Computed values

compound	symmetry	system	functional	γ_surf [J m-2]
monoclinic Ac4Mg7Ge6	C2/m	(31-4) facet	r²SCAN	0.8
orthorhombic ScW3B4	Amm2	(211) facet	PBEsol	3.0